Computed values

sapphire (aluminium oxide), Au dopant on an Al site (Au_Al), defect charge -2, Au relaxes away from the ideal site by PBEsol (partly with r2SCAN force constants) + T-matrix (remark: not checked against measurements; the defect's scattering is probably a little low; a charged defect's resonance can depend on the cell's size) → lowest resonance frequency in phonon scattering from the phase shifts, including broad resonances 2.2 THz
elemental silicon-I, Pt interstitial (Pt_i), neutral charge state by r2SCAN + T-matrix (remark: not checked against measurements; rough, as an atom is too loosely held to be harmonic) → lowest resonance frequency in phonon scattering from the phase shifts, including broad resonances 0.47 THz
4H-carborundum, Li dopant on a C site (Li_C), 4H polytype, Li displaced from the quasi-cubic C site into a vacancy-interstitial-like configuration, q = +3 by PBEsol (partly with r2SCAN force constants) + T-matrix (remark: not checked against measurements; the defect's scattering is probably a little low; a charged defect's resonance can depend on the cell's size; from a small supercell, whose images affect the defect strongly) → lowest resonance frequency in phonon scattering from the phase shifts, including broad resonances 3.2 THz